DFT results

## SnTaVS₆ [Cm, No. 8], isolated sheet, 2 layers
MS-B86bl results
remark: doubtful: the average over energy may be far from the value at the Fermi level itself, and can even change the other way
density of states within about 0.2 eV of the Fermi level: 0.136 states/eV per atom